First-principles data

PET-OMat-S (machine-learned potential) gives the (010) surface of HfFeSi (space group Pnma) (3.9 Å film) a surface energy of 2.28 J/m².

MACE-MPA-0 (machine-learned potential) predicts that the (001) surface of RuO2 (space group P42/mnm) (6.2 Å film) has a surface energy of 1.60 J/m².

MACE-MPA-0 (machine-learned potential) gives a (11-20) slab of NiAs-type chromium monoantimonide (space group P6<sub>3</sub>/mmc) (t<sub>film</sub> = 5.9 Å) a surface energy of 0.99 J/m².

PBEsol predicts that a (11-20) slab of δ1-molybdenum mononitride (t<sub>film</sub> = 5.7 Å) has a surface energy of 2.23 J/m².

PBEsol gives the (110) surface of BN (space group F-43m) (5.1 Å film) a surface energy of 3.07 J/m².

WC predicts that the (111) surface of Sn (space group Fm-3m) (13.9 Å film) (remark: doubtful: it includes the strain energy of another functional's geometry) has a surface energy of 0.37 J/m². Experimentally, Sn (I41/amd) has a mean surface energy of 0.673 J/m² (at melting point, in vacuum, zero creep).

LDA predicts that a (111) slab of cubic dipotassium sulfide (space group Fm-3m) (t<sub>film</sub> = 16.6 Å) has a surface energy of 0.23 J/m².

rVV10 gives the (110) surface of LiInO2 (space group I41/amd) (6.1 Å film) (remark: doubtful: it includes the strain energy of another functional's geometry) a surface energy of 1.56 J/m².